Calculated properties

ScPdP (F-43m); vdW-DF-cx; compression modulus 129 GPa
orthorhombic Ca6Mg3Ag2Au (Cmmm); r²SCAN; theoretical E_g 0.00 eV
tetragonal SnGeAs2 (I-42d); GGA-PBEsol; density ρ 5.915 g/cm3; mean NN distance 2.555 Å; lattice parameter along the a axis 6.910 Å; unit-cell parameter c 8.023 Å; average of the 4 shortest interatomic distances from the Sn site 2.842 Å
rhombohedral HgZn3Te4 (R3m); r²SCAN; atomic volume 30.2 Å^3/atom
rhombohedral InNiF6 (R-3); N12 (remark: doubtful: it includes the strain energy of another functional's geometry); formation enthalpy -2.05 eV per atom
EuIrCuZn (R3m); r²SCAN; longitudinal sound velocity v_l (polycrystalline) 3.407 km s⁻¹; transverse wave speed c_T in a polycrystalline solid 1.805 km s⁻¹; Debye temperature from elastic wave velocities 221.6 K
tetragonal ScNaF4 (P4/mmm); MS-PBEl; CBM effective mass 3.15 m0
monoclinic AlPO4 (P21); r²SCAN; lowest Γ-point phonon frequency excluding acoustic modes (imaginary reported as negative) 44.69 cm^-1
MgB2C2 (Pnnm); r²SCAN; atomic volume 9.2 Å^3/atom
orthorhombic Pb3O4 (Pbam), -1.5% isotropic strain within the (100) plane; PET-OMat-S (machine-learned potential); E(ε) − E(0) 2.990 meV/atom; average in-plane stress (tensile positive) -1.858 GPa
ScGe2TaO6 (Amm2); HSE; theoretical min. direct gap 4.303 eV
ferroelectric LiNbO3 (R3c), -0.5% biaxial strain in the (0001) plane; GGA-PBEsol; E(ε) − E(0) 0.514 meV/atom; average in-plane stress (tensile positive) -1.131 GPa